Computed values

r2SCAN+DMFT at 600 K predicts that gamma-dinickel orthosilicate has a DMFT fractional weight of one magnetic ion species in the states at the poorer gap edge of 55 %.